DFT results

Ti2CrTa3C6 (P-1) | DFT-PBEsol | a: 3.092 Å | cell parameter along the b axis: 5.284 Å | unit cell dimension c: 8.083 Å